Computed values

Cr4Ru8Be3Sn in Pm-3m | HSE06 hybrid DFT (remark: doubtful: it includes the strain energy of another functional's geometry) | ΔE_f: 0.0 eV/atom
Ru-Pt compound Ru6Pt in R-3m, (11-20)-oriented surface, 4.0 Å thick layer | HSE06 hybrid DFT | vacuum work function: 4.5 eV
Nb2NiGe2 (niobium nickel germanide) in C2/m, (001)-oriented surface, 8.2 Å thick layer | HSE06 hybrid DFT (remark: doubtful: it includes the strain energy of another functional's geometry) | surface energy per unit area: 2.1 J/m²
HfPb5O8 (hafnium lead oxide) in P1, dopant pair: middle | r²SCAN+rVV10+SOC (remark: doubtful: it includes the strain energy of another functional's geometry) | defect pairing energy (negative when pairing is favourable): 2.587 eV